Computed values

* wet-chemical oxidation by aqueous H₂O₂ of the Si-Si bond of SiH(OH)-Si on a Si(100)-like edge of a 10-atom Si cage cluster passivated with H, multistep oxidation in 1 M etchant with 3 extra explicit solvent waters: ωB97M-V/SMD//B3LYP-D4 (remark: this method missed its lab check) electronic energy of the product complex relative to the separated reactants -545.4 kJ/mol
* rhodium metal (space group Fm3̄m, #225), Ru solute substituting for Rh at the edge dislocation with Burgers vector 1/2⟨110⟩, 1/2⟨110⟩(111) slip system, dislocation line along ⟨112⟩, one defect every 9.3 Å along the dislocation: GGA-PBEsol (remark: the same calculation in r2SCAN missed its lab check in other metals; only the best place tried, as it's hardly bound or is repelled) binding energy to the dislocation (positive if they attract) 0.02 eV
* chd adsorbed on Si-terminated tetragonal MoSi2(112), chd: 1,3-cyclohexadiene: rev-vdW-DF2 (remark: this method missed its lab check on binding energies) harmonic free energy of adsorption at 10 Pa (200 °C) -0.57 eV, harmonic free energy of adsorption at 10 Pa (300 °C) -0.28 eV, harmonic free energy of adsorption at 10 Pa (400 °C) 0.01 eV
* reaction SiCl* → Cl* + Si* on Si-terminated ZrSi2(021) (axes c < a < b): optB88-vdW//rev-vdW-DF2 (remark: the same calculation in rev-vdW-DF2 missed its lab check) activation barrier from the adsorbed reactant 0.59 eV
* tetragonal polymorph of ZrO₂ (P42/nmc) with 9.38% of its cation sites taken by Sc and 9.38% by V, fully relaxed, single Zr₂₆Sc₃V₃O₆₄ SQS: r2SCAN+rVV10 density 5.716 g/cm³
* the gas-phase reaction MoOBr3 → MoBr3 + O: a collision-limit estimate on ωB97M(2)//PBE0-D3(BJ) (remark: not checked against measurements) log10 of an upper bound on the high-pressure rate constant in s⁻¹ (200 °C) -51.5, log10 of an upper bound on the high-pressure rate constant in s⁻¹ (300 °C) -39.6, log10 of an upper bound on the high-pressure rate constant in s⁻¹ (400 °C) -31.2
* single Ir adatom on clean RuAl(110): RPBE (remark: the same calculation in r2SCAN+rVV10 missed its lab check on metal adatoms) adsorption energy from the free atom (negative if bound) -5.345 eV
* C₂H₆(ads) → C₂H₅(ads) + H(ads) on RhAl(110) with mixed Al/Rh termination: r2SCAN+rVV10//rev-vdW-DF2 (remark: the same calculation in rev-vdW-DF2 missed its lab check) activation barrier from the adsorbed reactant 0.78 eV, energy of the transition state relative to the gas-phase reactant 0.48 eV
* gas-phase reaction [YMe3]2 → 2 YMe3: ωB97M(2)//PBE0-D3(BJ) (remark: not checked against measurements) dissociation enthalpy at 298 K 230.7 kJ/mol
* Al₀.₈₃Sc₀.₁₇N in the flat-layer P6_3/mmc-type hexagonal structure (planarity imposed), 8.33% of cation sites occupied by Ga, fully relaxed, single Al₃₆Sc₈Ga₄N₄₈ SQS: r2SCAN+rVV10 volume per cation site 20.78 Å³, c/a ratio 1.263
* Fe on Ga's site with added H near the interface of amorphous SiO2 on amorphous InGaZnO4 (model 2), 4.1 Å into the amorphous InGaZnO4 from interface 1: r2SCAN meta-GGA (remark: one site in one model; an unsure charge correction; not checked against measurements) binding energy (positive if bound) relative to interstitial H 5.0 Å into the amorphous InGaZnO4 (Fermi level at the VBM of amorphous InGaZnO4) 0.46 eV
* vacuum-separated ZrO₂ (100) slab containing 7 cation planes and constructed from the tetragonal structure (space group P42/nmc), bare slab, Miller indices for a 3.6 × 3.6 × 5.2 Å cell: r2SCAN+rVV10 (remark: not checked against measurements) polar displacement of the cations relative to the anions in the film's middle (in-plane magnitude) 0.112 Å, polar displacement of the cations relative to the anions in the film's middle (out-of-plane magnitude) 0.000 Å
* bare Cu(111) surface, reaction C2H3O2* + H2 → AcOH + H* at a full inhibitor layer of acetic acid (bound by AcOH → C2H3O2* + ½ H2; 6.7 per nm²), 1.48 nm² supercell: r2SCAN+rVV10 (remark: this method missed its lab check on layers' densities and losses; a higher saddle may lie on the way; other bonds change too) activation barrier (from the adsorbed state) 0.73 eV, transition-state energy (relative to the separated reactants) 0.69 eV
* gaseous HfCl4(C2H4)⁻, doublet, anion of: tetrachloro(ethylene)hafnium: ωB97X-D3(BJ) largest Cl-Hf-Cl angle 171 degrees
* baddeleyite-type hafnia, substitutional Cr impurity at the Hf site (Cr_Hf), spin magnetic moments of 1 and 2 μB in charge states +1 and 0, respectively: HISS (remark: such values missed their lab check) vertical emission energy if radiative (electron capture at charge +1) 4.37 eV
* reaction TiBr4(g) + 10/3 SiH3CH3(g) → TiSi2(s) + 4/3 SiBr3CH3(g) + 4 H2(g) + 2 CH4(g): r2SCAN+rVV10//rev-vdW-DF2 (remark: this method missed its lab check, putting depositions too far uphill) electronic reaction energy -0.86 eV, reaction free energy with each gas at 1 bar (200 °C) -2.14 eV, reaction free energy with each gas at 1 bar (300 °C) -2.39 eV, reaction free energy with each gas at 1 bar (400 °C) -2.66 eV
* bare Ge(100) p(2×2) surface with tilted dimers, surface Ge atom (bonded to 3 Ge, and to F of the adsorbate; 0.4 Å below the adsorbate-free surface's top heavy atom; one of 3 alike) beside reacted ClF3 (split into Cl (on Ge) and 3 × F (on Ge)), θ = 0.78 nm⁻²: r2SCAN on r2SCAN+rVV10 geometries (remark: other products may be lower) Bader charge of Ge (ground state) 0.69 e, Bader charge of Ge (with the core hole, counting its charge) 0.47 e, range of the initial-state Ge 3d5/2 shifts over the like atoms (highest less lowest) 0.09 eV
* indium phosphide, substitutional O impurity at the P site (O_P), defect charge +1, concentration 1e20 cm⁻³, carrier-phonon scattering not included: HSE06 (partly with r2SCAN force constants) + T-matrix and Boltzmann transport (remark: the same calculation in r2SCAN missed its lab check on dopants that give free carriers; the defect's scattering is probably a little low; the change in the bonds probably reaches beyond the atoms calculated) mean phonon-defect scattering rate (0.5 THz) 0.0040 ns⁻¹, mean phonon-defect scattering rate (1 THz) 0.17 ns⁻¹, mean phonon-defect scattering rate (1.5 THz) 2.5 ns⁻¹, mean phonon-defect scattering rate (2 THz) 17 ns⁻¹, mean phonon-defect scattering rate (3 THz) 27 ns⁻¹
* amorphous In-Ga-Zn oxide (In:Ga:Zn = 1:1:2), O atom (bonded to 1 Ga and 3 Zn at 1.93 to 2.04 Å), defect-free, quenched sample 2: LAK on r2SCAN geometries (remark: such values missed their lab check; a learned potential made the glass) quadrupole coupling C_Q of ¹⁷O 2.46 MHz
* free pair of neutral bromine and tungsten atoms, for the lowest-energy unrestricted determinant found: scalar-relativistic r2SCAN net number of unpaired spins (0.35 Å apart) 1, net number of unpaired spins (0.4 Å apart) 1, net number of unpaired spins (0.45 Å apart) 3, net number of unpaired spins (0.5 Å apart) 1, net number of unpaired spins (0.6 Å apart) 1, net number of unpaired spins (0.7 Å apart) 1
* gaseous BiI, name: bismuth monoiodide: r2SCAN-D4//ωB97X-D3(BJ) (remark: not checked against measurements) vertical ionization energy 7.81 eV, adiabatic ionization energy 7.86 eV
* β-Si₃N₄(0001) with NH₂ and NH coverages of 6.0 and 6.0 nm⁻², gain peak (mostly the scissor of NH2 bonded to Hf and Si) in the infrared difference spectrum (after less before, reacting groups only, field normal to the surface, 20 cm-1 line width) of the step N-HfCl3* + NH3 → N-HfCl2(NH2)* + HCl (earlier: HfCl4 binds at N-H and loses Cl as HCl), cell area 1.5 nm²: r2SCAN+rVV10 (remark: not checked against measurements; the product may have lower forms) infrared intensity gained (per cell, as that of one line of the same height) 13 km/mol
* 2L SnSe₂ with antiparallel AbC-AcB stacking order, stacking read from the bottom up, capitals denote anions, doped in a symmetric double-gate geometry, carrier temperature 300 K, ions clamped, steps taken as upper minus lower vacuum after extrapolating each to halfway between the outermost atomic planes: rev-vdW-DF2 with spin-orbit coupling (remark: the same calculation in r2SCAN+rVV10 missed its lab check) electrostatic potential step with 3×10¹³ electrons per cm² -5.5 mV
* gaseous AsCl⁺, doublet, cation of: arsenic monochloride: ωB97X-D3(BJ) Hirshfeld charge on the As atom 0.79 e, Hirshfeld charge on the Cl atom 0.21 e, Hirshfeld spin population on the As atom 0.86, Hirshfeld spin population on the Cl atom 0.14
* dissociative electron attachment to gas-phase SiCl₃(NCO) forming NCO⁻ and SiCl₃: CCSD(T)//ωB97X-D3(BJ) (remark: not checked against measurements) thermochemical threshold energy at 0 K 1.55 eV
* InGaZnO₄ in the amorphous state, Zn atom (bonded to 4 O at 1.94 to 2.07 Å), quenched structure 6, no defects: LAK on r2SCAN geometries (remark: such values missed their lab check; a learned potential made the glass) quadrupole coupling C_Q of ⁶⁷Zn 40.5 MHz
* gas-phase DEA pathway from BF₃(NH₃) to F plus a BF₂(NH₃)⁻ ion consisting of weakly bound subunits: B2GP-PLYP-D3(BJ)//ωB97X-D3(BJ) (remark: not checked against measurements) thermochemical threshold energy at 0 K 6.74 eV
* gas-phase dissociative electron attachment e⁻ + SnCl3(OEt) → SnCl3⁻ + OEt: r2SCAN-D4//ωB97X-D3(BJ) (remark: not checked against measurements; a structure keeps a stray imaginary mode) thermochemical threshold energy at 0 K -1.18 eV
* Ag in place of one Si atom in the top plane of the Si-terminated Mo3Si(110) surface: r2SCAN+rVV10 on rescaled rev-vdW-DF2 geometries (remark: the same calculation in rev-vdW-DF2 missed its lab check on pure metals) substitution energy (Ag taken from solid Ag, Si returned to solid Si) 2.01 eV, segregation energy (from the like site 3.2 Å deep, negative if this site is favored) -0.73 eV
* gas-phase reaction AlMe2Et → AlHMe2 + C2H4: ωB97M(2)//PBE0-D3(BJ) (remark: not checked against measurements) reaction enthalpy at 298 K 120.0 kJ/mol
* a (100) superlattice of anatase TiO2 and ZrO2, 1 and 1 cation planes in turn, stress-free, space group P21/m, the ideal anatase cell's axes, single domain at 0 K and fixed strain: r2SCAN+rVV10 with PBEsol's Born charges and ε∞ (remark: this method missed its lab check) mean static permittivity 26.4, static permittivity normal to the layers 21.8, static permittivity along a 22.3, static permittivity along b 38.5, static permittivity along c 18.6
* the aqueous cleavage of the Ga-P bond of Ga(OH)2(H2O)-PH2 (a cluster model of GaP) by HF, 1 further explicit water, etchant at 1 mol/L, a path on which the metal first binds the new group: B3LYP-D4/C-PCM (remark: this method missed its lab check; the metal has fewer neighbors than in many solids, so may react far more easily than its film; the metal may hold too few waters; ωB97M-V's barriers on metals are below measured ones) Gibbs energy rise at 25 °C (between the two points that set ωB97M-V's barrier) 60.4 kJ/mol